Computed values

Formula; Space group; Theory; Remark; Result
YAg8Al4; I4/mmm; r2SCAN; -; "field gradient Vzz (Y) 1.39 ×10²¹ V/m²; field gradient's asymmetry (Y) 0.00; field gradient Vzz (Al) -0.74 ×10²¹ V/m²; field gradient's asymmetry (Al) 0.40; quadrupole coupling size (Al) 2.61 MHz; highest NQR line (Al) 0.760 MHz"
Au2Pd5Te; I4/mmm; r2SCAN; -; "reflectance (450 nm) 56 %; reflectance (550 nm) 62 %; reflectance (633 nm) 63 %; reflectance (650 nm) 63 %"
MnCu2Br8; P-1; r2SCAN+U+rVV10 shifted to the HSE06 gap; -; "refractive index at 589 nm (at 56° from a) 1.91; refractive index at 589 nm (at 39° from b) 1.92; refractive index at 589 nm (at 41° from a) 2.70"
Pd2Ti; I4/mmm; r2SCAN; -; "reflectance (450 nm) 52 %; reflectance (550 nm) 51 %; reflectance (633 nm) 49 %; reflectance (650 nm) 49 %"
Cr7Mo6; R-3m; r2SCAN; metallic, and in good metals electrons carry most of the heat; "bulk over shear modulus 3.51; longitudinal sound speed 6.49 km/s; transverse sound speed 2.95 km/s; mean sound speed 3.33 km/s; Debye temperature 416 K; minimum lattice thermal conductivity 1.2 W/(m K)"
Ga5In3Ba2; P-4m2; r2SCAN; -; "reflectance (450 nm) 62 %; reflectance (550 nm) 59 %; reflectance (633 nm) 58 %; reflectance (650 nm) 59 %"
RbFrTe4; P4/mmm; r2SCAN+rVV10; -; states at Fermi level with spin-orbit coupling 0.27 per eV per atom
VPbNaF6; P-31c; r2SCAN+U; -; "nearest neighbours (V–F) 1.95 Å; nearest neighbours (Na–F) 2.26 Å; nearest neighbours (Pb–F) 2.48 Å"
LiCs2Cl3; C2/c; r2SCAN+SOC; -; "valence spin splitting 0.00 meV; valence spin splitting coefficient α 0.00 eV Å; conduction spin splitting 0.00 meV; conduction spin splitting coefficient α 0.00 eV Å"
InCo4Hf; F-43m; r2SCAN; -; hydrostatic bulk modulus 137 GPa
IrCoSrGe2; I-4m2; r2SCAN; -; net moment 0.00 μB per atom
C18H10Cl8CuF4N2S2; P-1; r2SCAN+rVV10; -; "electrons per atom (filled shells, C 2p) 2.6; band centre from the valence band top (filled shells, C 2p) -5.89 eV; electrons per atom (filled shells, S 3p) 3.9; band centre from the valence band top (filled shells, S 3p) -3.31 eV; electrons per atom (filled shells, Cl 3p) 5.2; band centre from the valence band top (filled shells, Cl 3p) -2.97 eV"
K2NaO(NO2); I4cm; r2SCAN; -; energy of formation -1.08 eV per atom
Ga3Rh4Fe; P4/mmm; r2SCAN; -; bulk modulus 216 GPa
GaIn3Sb4; I-42m; r2SCAN+rVV10 shifted to the HSE06 gap; -; "computed onset above band gap 0.10 eV; onset of direct absorption at 10 per μm 1.78 eV; direct absorption at 589 nm 39 per μm; efficiency of an ideal solar cell 0.5 μm thick by direct absorption 10.4 %"
Ca2Tl3SbO6; C2/m; r2SCAN; -; distance to the next valence band 0.10 eV
CaFr2Br4; I4/mmm; r2SCAN+rVV10; -; "nearest neighbours (Ca–Br) 2.82 Å; nearest neighbours (Fr–Br) 3.63 Å"
Li4P2O7; C2/c; HSE06; -; "computed least direct gap 7.62 eV; computed band gap with spin-orbit coupling 7.55 eV"
SnGa3Ni2La2; Cmmm; r2SCAN; -; "plasma frequency 4.02 eV; rms Fermi velocity 4.71 ×10⁵ m/s; resistivity times mean free path 15.1 ×10⁻¹⁶ Ω m²; lowest plasma frequency 1.63 eV; highest plasma frequency 4.83 eV; resistivity times mean free path along best axis 10.2 ×10⁻¹⁶ Ω m²"
C11H12ClN; P2_1; r2SCAN+rVV10; -; volume 9.4 Å³ per atom
Ti2Al2BaO8; P-3; r2SCAN shifted to the HSE06 gap; -; "onset of direct absorption at 1 per μm 6.63 eV; computed onset above band gap 0.07 eV; onset of direct absorption at 10 per μm 6.72 eV; direct absorption at 589 nm 0.00 per μm; efficiency of an ideal solar cell 0.5 μm thick by direct absorption 0.0 %"
Cr2Pd8Si; Immm; r2SCAN; -; "nearest neighbours (Pd–Si) 2.31 Å; nearest neighbours (Cr–Pd) 2.69 Å; nearest neighbours (Pd–Pd) 2.70 Å"
Cu6HfSc5; Cmmm; r2SCAN; -; "states at Fermi level with spin-orbit coupling 0.59 per eV per atom; cohesive energy with spin-orbit coupling 4.36 eV/atom"
C18H14O2; P-1; r2SCAN+rVV10; -; "electron mass (at 19° from [10−1]) 1.6 m_e; electron mass (at 18° from the normal to the ac plane) 4.1 m_e; electron mass (at 17° from a) 18 m_e"